Computed values

formula	method	remark	reaction energy of formation from gaseous CH4, SiH4, HCl and H2 [eV]
SiClCH2CHCH2 on Ni-terminated δ-Ni2Si(100), indexed with b < a < c	r2SCAN+rVV10//rev-vdW-DF2	the same calculation in rev-vdW-DF2 missed its lab check	0.16